Calculated properties

SCAN gives hexagonal Mn3Fe3GaBi intermetallic in No. 187 (-3% uniaxial strain along [0001]) a computed electronic band gap of 0.0 eV.